isolated neutral In–Pb atom pair, for the lowest-energy unrestricted determinant found
functional: scalar-relativistic r2SCAN
expectation value of S² at a separation of 0.4 Å: 0.79
expectation value of S² at a separation of 0.45 Å: 0.76
expectation value of S² at a separation of 0.5 Å: 0.75
expectation value of S² at a separation of 0.6 Å: 3.76
expectation value of S² at a separation of 0.7 Å: 0.76
expectation value of S² at a separation of 0.8 Å: 0.75

an isolated pair of neutral Sc and Cu atoms, lowest electronic state found, spin-unrestricted
functional: scalar-relativistic r2SCAN
expectation value of S² at a separation of 0.5 Å: 2.01
expectation value of S² at a separation of 0.6 Å: 2.01
expectation value of S² at a separation of 0.7 Å: 2.01
expectation value of S² at a separation of 0.8 Å: 2.02
expectation value of S² at a separation of 0.9 Å: 2.02
expectation value of S² at a separation of 1 Å: 2.02